Calculated properties

- rhombohedral ordered Ga0.5Al0.5N (No. 160): DFT-PBEsol bulk elastic modulus 195 GPa
- diamond-cubic Ge: DFT-PBEsol bulk elastic modulus 67 GPa; vs measured: bulk modulus 75.2 GPa (single crystal, 298 K, from single-crystal stiffnesses)
- alpha-Mg: PET-OMat-S (machine-learned potential) bulk elastic modulus 31 GPa; vs measured: bulk modulus 35 GPa (hcp, 298 K)
- Ta2CuAl5 (P4/mmm): DFT-PBEsol bulk elastic modulus 141 GPa